At the HSE06 on r2SCAN+rVV10 geometries level, La:ZrO2 in the antipolar Pbca phase, 6.25 cation% La, with compensating V_O on 1.56% of O sites (coherent with the (001) plane of the polar phase at -1% biaxial strain, in its own most stable orientation, one SQS supercell (Zr30La2O63)) (remark: not checked against measurements) shows a calculated energy gap (counting any defect levels) of 5.0 eV. At the B3LYP-D4/C-PCM level, the first intermediate in the aqueous cleavage of the Si-O bond of Si(OH)2F-OH by acid hydrolysis with H3O⁺ (3 further explicit waters, etchant at 1 mol/L, associative path; at this point: adduct) shows a Si–O(leaving group) distance of 1.688 angstrom. At the HSE06 ΔSCF on r2SCAN geometries level, an O atom (neighbours Zn at 1.98 Å (which has 4 O), Zn at 1.99 Å (4 O), Zn at 2.01 Å (4 O), In at 2.18 Å (3 O); 1.54 Å from the defect) at an O vacancy (charge 0; the missing O was bonded to 1 In, 1 Ga and 2 Zn; nearest metals In at 1.6 Å, Ga at 1.9 Å, Zn at 2.1 Å, Zn at 2.1 Å and Zn at 3.5 Å) in amorphous In-Ga-Zn oxide (In:Ga:Zn = 1:3:6) (remark: not checked against measurements; a learned potential made the glass) shows an O 1s chemical shift in binding energy, referenced to the average of all O sites in the defect-free film of -0.04 eV. According to LAK on r2SCAN geometries, an In atom (neighbours O at 2.05, 2.08, 2.09, 2.14 and 2.29 Å; nearest metal Ga at 3.03 Å; 2.59 Å from the defect) at an O vacancy (charge +2; the missing O was bonded to 1 In, 1 Ga and 1 Zn; nearest metals Zn at 1.8 Å, Ga at 2.0 Å, In at 2.6 Å, In at 3.3 Å and In at 3.4 Å) in a-In–Ga–Zn–O with cation ratio In:Ga:Zn = 3:1:2 (remark: such values missed their lab check, which had only other elements; a learned potential made the glass; the structure isn't a minimum in HSE06) has a ¹¹⁵In nuclear quadrupole coupling constant (C_Q) of 256 MHz and an electric-field-gradient (EFG) asymmetry η of 0.36.